When an Al atom (bonded to 4 O at 1.81 to 1.97 Å; 1.6 Å from the defect's centre; 2.0 Å into the amorphous Al2O3 from the interface) at an O vacancy (charge 0; 0.3 Å into the amorphous Al2O3 from the interface) in a stack of all-amorphous ZrO$_2$-on-Al$_2$O$_3$ stack is calculated with HSE06 ΔSCF (remark: atoms' shifts narrowly missed their lab check; one small model of the interface; the frozen core made Al's shifts 12% off in test molecules), the core-level Al 2p binding-energy shift (relative to the same atom without the defect) is -0.68 eV.
When Cl on O's site next to a vacancy of Al in α-Al2O3 in R-3c (charge -2, atom: Al with 5 O at 1.77 to 2.08 Å and 1 Cl at 2.25 Å, 2.2 Å from the defect) is calculated with PBEsol ΔSCF on r²SCAN geometries (remark: such values missed their lab check, which had only other elements), the core-level Al 2p binding-energy shift (relative to the perfect crystal) is -0.76 eV.
When Al on the Ga site paired with an interstitial F atom in IGZO in P2/m (Ga and Zn ordered in rows, charge -1, atom: Al with 1 F at 1.82 Å and 5 O at 1.87 to 2.09 Å, part of the defect) is calculated with HSE06 ΔSCF on r²SCAN geometries (remark: such values missed their lab check, which had only other elements), the core-level Al 2p binding-energy shift (relative to Al on Ga's site at charge 0) is -0.30 eV.
When an Al atom (bonded to 6 O at 1.82 to 2.28 Å; 3.7 Å into the amorphous Al2O3 from the interface) in a stack of Si(001)–Al$_2$O$_3$ interface is calculated with r²SCAN ΔSCF on HSE06 geometries (remark: atoms' shifts narrowly missed their lab check; one small model of the interface; the frozen core made Al's shifts 12% off in test molecules), the core-level Al 2p binding-energy shift (relative to the mean line inside the amorphous Al2O3) is 0.14 eV.
When an Al atom (bonded to 5 O at 1.72 to 2.12 Å; 5.0 Å into the amorphous Al2O3 from the interface) in a stack of single-layer WSe$_2$ with an amorphous Al$_2$O$_3$ overlayer is calculated with PBEsol ΔSCF on HSE06+D3(BJ) geometries (remark: atoms' shifts narrowly missed their lab check; one small model of the interface; the frozen core made Al's shifts 12% off in test molecules), the core-level Al 2p binding-energy shift (relative to the mean line inside the amorphous Al2O3) is 0.00 eV, the initial-state part of the Al 2p shift (relative to the mean line inside the amorphous Al2O3) is -0.05 eV and the final-state (screening) part of the Al 2p shift (relative to the mean line inside the amorphous Al2O3) is 0.05 eV.
We ran LAK ΔSCF on r²SCAN geometries on an Al atom (bonded to 8 Ti at 2.66 to 2.78 Å and 1 La at 3.31 Å; bonded to the added La; 0.4 Å into the electrode from the electrode's outer plane) at La on Hf's site (2.8 Å into the monoclinic HfO2(001) from the electrode's outer plane) in a stack of monoclinic HfO2(001) between Ti3AlC(001) electrodes (remark: atoms' shifts narrowly missed their lab check; one small model of the interface; the stack's own moments are left out; the frozen core made Al's shifts 12% off in test molecules) and found that its core-level Al 2p binding-energy shift (relative to the mean line inside the electrode without the defect) is -0.71 eV.
We ran r²SCAN ΔSCF on Ge on the Al site in rhombohedral lanthanum aluminum oxide in R$\bar{3}$c (charge +1, atom: Al with 6 O at 1.89 to 1.94 Å, 3.8 Å from the defect) (remark: such values missed their lab check, which had only other elements) and found that its core-level Al 2p binding-energy shift (relative to the perfect crystal) is 0.19 eV, its initial-state part of the Al 2p shift (relative to the perfect crystal) is 0.20 eV and its final-state (screening) part of the Al 2p shift (relative to the perfect crystal) is -0.01 eV.
We ran r²SCAN ΔSCF on an Al atom (bonded to 4 O at 1.77 to 1.82 Å; 2.1 Å from the defect's centre; 2.5 Å into the amorphous Al2O3 from the electrode's outer plane) at an O vacancy (3.9 Å into the amorphous Al2O3 from the electrode's outer plane) in a stack of Mo(110)/a-Al$_2$O$_3$/Mo(110) (+6.2 O/nm²) (remark: atoms' shifts narrowly missed their lab check; one small model of the interface; the stack has a lower, rebuilt form; includes a wider rearrangement of the stack; the shift's zero is unsure by a few tenths of an eV; the frozen core made Al's shifts 12% off in test molecules) and found that its core-level Al 2p binding-energy shift (relative to the mean line 3 to 5.5 Å from the metal in the amorphous Al2O3 without the defect) is -0.59 eV.
When an Al atom (bonded to 5 O at 1.83 to 1.96 Å; 1.6 Å from the defect's centre; 0.1 Å into the amorphous HfO2 from the interface) at an O vacancy (charge +2; 1.7 Å into the amorphous HfO2 from the interface) in a stack of all-amorphous HfO$_2$-on-Al$_2$O$_3$ stack is calculated with r²SCAN ΔSCF on HSE06 geometries (remark: atoms' shifts narrowly missed their lab check; one small model of the interface; includes a wider rearrangement of the stack; the frozen core made Al's shifts 12% off in test molecules), the core-level Al 2p binding-energy shift (relative to the same atom without the defect) is 0.31 eV.
When a substitutional Al atom paired with a substitutional N atom in germanium (at the measured lattice, charge -2, atom: Al with 1 N at 1.87 Å and 3 Ge at 2.49 to 2.54 Å, part of the defect) is calculated with r²SCAN ΔSCF (remark: such values missed their lab check, which had only other elements; one k-point can split like atoms by about 0.3 eV), the core-level Al 2p binding-energy shift (relative to Al on Ge's site at charge -1) is 0.57 eV, the initial-state part of the Al 2p shift (relative to Al on Ge's site at charge -1) is 0.43 eV and the final-state (screening) part of the Al 2p shift (relative to Al on Ge's site at charge -1) is 0.14 eV.
When a N self-interstitial in aluminum nitride (charge -1, atom: Al with 5 N at 1.86 to 2.00 Å, 2.0 Å from the defect) is calculated with PBEsol ΔSCF on r²SCAN geometries (remark: such values missed their lab check, which had only other elements), the core-level Al 2p binding-energy shift (relative to the perfect crystal) is -0.64 eV.
We ran PBEsol ΔSCF on HSE06 geometries on an Al atom (bonded to 1 H at 1.62 Å and 3 O at 1.73 to 1.82 Å; bonded to the added H; 4.6 Å into the amorphous Al2O3 from the interface) at interstitial H (charge -1; 5.4 Å into the amorphous Al2O3 from the interface) in a stack of amorphous Al2O3 on amorphous SiO2 (remark: atoms' shifts narrowly missed their lab check; one small model of the interface; includes a wider rearrangement of the stack; atoms move off their sites; the frozen core made Al's shifts 12% off in test molecules) and found that its core-level Al 2p binding-energy shift (relative to the same atom without the defect) is -1.18 eV, its initial-state part of the Al 2p shift (relative to the same atom without the defect) is -1.03 eV and its final-state (screening) part of the Al 2p shift (relative to the same atom without the defect) is -0.15 eV.
When an Al atom (bonded to 4 N at 1.89 to 1.90 Å; 6.1 Å into the Al0.25Ga0.75N from the interface at the N face (000-1) of GaN) in a stack of pseudomorphic Al0.25Ga0.75N on GaN(0001) is calculated with r²SCAN ΔSCF on HSE06 geometries (remark: atoms' shifts narrowly missed their lab check; one small model of the interface; the alloy is an ordered stand-in; the frozen core made Al's shifts 12% off in test molecules), the core-level Al 2p binding-energy shift (relative to the mean line inside the Al0.25Ga0.75N) is -0.01 eV.
We ran r²SCAN ΔSCF on HSE06 geometries on an Al atom (bonded to 3 O at 1.76 to 1.78 Å and 1 N at 1.82 Å; bonded to the added N; 0.5 Å into the amorphous Al2O3 from the interface) at an O vacancy with added NH (charge 0; 1.2 Å into the amorphous InGaZnO4 from the interface) in a stack of all-amorphous Al$_2$O$_3$-on-InGaZnO$_4$ stack (remark: atoms' shifts narrowly missed their lab check; one small model of the interface; the frozen core made Al's shifts 12% off in test molecules) and found that its core-level Al 2p binding-energy shift (relative to the same atom without the defect) is -0.22 eV.
We ran PBEsol ΔSCF on HSE06 geometries on an Al atom (bonded to 4 O at 1.72 to 1.84 Å; 2.1 Å from the defect's centre; 1.9 Å into the amorphous Al2O3 from the interface) at an O vacancy (charge 0; 0.1 Å into the amorphous In3GaZn2O8 from the interface) in a stack of all-amorphous Al$_2$O$_3$-on-In$_3$GaZn$_2$O$_8$ stack (remark: atoms' shifts narrowly missed their lab check; one small model of the interface; not converged with the cell's size; the frozen core made Al's shifts 12% off in test molecules) and found that its core-level Al 2p binding-energy shift (relative to the mean line inside the amorphous Al2O3 without the defect) is -0.01 eV, its initial-state part of the Al 2p shift (relative to the mean line inside the amorphous Al2O3 without the defect) is 0.20 eV and its final-state (screening) part of the Al 2p shift (relative to the mean line inside the amorphous Al2O3 without the defect) is -0.21 eV.
When an Al atom (bonded to 3 O at 1.74 to 1.85 Å and 1 Al at 2.65 Å; 1.6 Å from the defect's centre; 4.6 Å into the amorphous Al2O3 from the interface at the Ga face (0001) of GaN) at an O vacancy (charge 0; 4.8 Å into the amorphous Al2O3 from the interface at the Ga face (0001) of GaN) in a stack of Al$_2$O$_3$ layer on the (0001) surface of GaN is calculated with HSE06 ΔSCF (remark: atoms' shifts narrowly missed their lab check; one small model of the interface; the glass has partly ordered; the frozen core made Al's shifts 12% off in test molecules), the core-level Al 2p binding-energy shift (relative to the mean line inside the amorphous Al2O3 without the defect) is -0.98 eV.